HgBeS2 (mercury beryllium sulfide) (R3m) by DFT (r2SCAN) => minimum optical phonon frequency ω_min at the Γ point (imaginary modes negative) 55.24 cm-1
Mo-Pt compound MoPt4 (R-3m) by MACE-MPA-0 (machine-learned potential) => minimum optical phonon frequency ω_min at the Γ point (imaginary modes negative) 41.55 cm-1